DFT results

Calculations on Zr substituting for Ru in Ru2B3 (P63/mmc) (1 in 16) with r2SCAN meta-GGA yield a density of states within about 0.4 eV of the Fermi level of 0.219 states/eV per atom.
Calculations on Ti3Sn (Pm-3m) with r2SCAN+rVV10 yield a density of states within about 0.4 eV of the Fermi level of 1.332 states/eV per atom.
Calculations on a Zr(Ga) center in Cr2GaC MAX phase (P63/mmc) (on 1 of 8 sublattice sites) with vdW-DF3-opt1 yield a density of states within about 0.4 eV of the Fermi level of 0.851 states/eV per atom.
With DFT (PBEsol), we obtain for Ga substituting for Pd (site 2 of 2) in Pd2Al (Pnma) (1 in 16) a density of states within about 0.4 eV of the Fermi level of 0.281 states/eV per atom.
Calculations on an In(Sn) center in Fe2CoSn (F-43m) (on 1 of 8 sublattice sites) with r2SCAN meta-GGA yield a density of states within about 0.4 eV of the Fermi level of 0.724 states/eV per atom, a spin polarisation near the Fermi level of -53.35 %, a net spin moment of the cell of 51.78 μB and a largest spin moment on one atom of 2.958 μB.
With r2SCAN+rVV10, we obtain for a neutral Va(Ni) center (5-fold site) in HfTiNi2Si8 (P1) (36-atom host supercell) a density of states within about 0.4 eV of the Fermi level of 0.363 states/eV per atom.
Calculations on a Lu(V) center in CsCl-type VRu (25% Lu-doped) with MS0 yield a density of states within about 0.4 eV of the Fermi level of 0.704 states/eV per atom.
With DFT (PBEsol), we obtain for a N(C) center in Sc4C2SSe (P-6m2) (on 1 of 8 sublattice sites) a density of states within about 0.4 eV of the Fermi level of 0.176 states/eV per atom.
Calculations on a neutral Va(P) center (site 2 of 4) in MnCoP6 (C2/m) (32-atom host supercell) with r2SCAN+rVV10 yield a density of states within about 0.4 eV of the Fermi level of 0.263 states/eV per atom, a spin polarisation near the Fermi level of -73.26 %, a net spin moment of the cell of 6.953 μB and a largest spin moment on one atom of 2.808 μB.
Calculations on Ti3SnC (Cmcm) with DFT (PBEsol) yield a density of states within about 0.4 eV of the Fermi level of 0.671 states/eV per atom.
Calculations on an Al(Sn) center in Zr3SnN (Cmcm) (on 1 of 6 sublattice sites) with HSE06 hybrid DFT yield a density of states within about 0.4 eV of the Fermi level of 0.374 states/eV per atom.
With DFT-LDA, we obtain for L12 Fe3Al a density of states within about 0.4 eV of the Fermi level of 0.889 states/eV per atom, a spin polarisation near the Fermi level of -23.94 % and a largest spin moment on one atom of 2.236 μB. When Fe3Al (phase not stated) is measured, the ordered moment is 1.5 μB (for Fe, 0 K, site A).
Calculations on a neutral Ir-on-Mg antisite in MgYIr4 (F-43m) (24-atom cell) with DFT (PBEsol) yield a density of states within about 0.4 eV of the Fermi level of 0.908 states/eV per atom.
With HSE06 hybrid DFT, we obtain for a Hf(Zr) center in Zr2FeAl3 (R-3m) (on 1 of 8 sublattice sites) (remark: doubtful: the run may have ended in a false, metastable or unconverged electronic or spin state) a density of states within about 0.4 eV of the Fermi level of 0.530 states/eV per atom, a spin polarisation near the Fermi level of 7.95 %, a net spin moment of the cell of 10.39 μB and a largest spin moment on one atom of 3.133 μB.
Calculations on a Nb(Zr) center (site 1 of 2) in Zr3MoRu2Si3 (Cm) (on 1 of 9 sublattice sites) with rMS-RPBEl yield a density of states within about 0.4 eV of the Fermi level of 0.380 states/eV per atom.
Calculations on a Cd(Ag) center (site 3 of 4) in Ag4Zn8Ga (Pmm2) (25% Cd-doped) with HSE06 hybrid DFT yield a density of states within about 0.4 eV of the Fermi level of 0.217 states/eV per atom.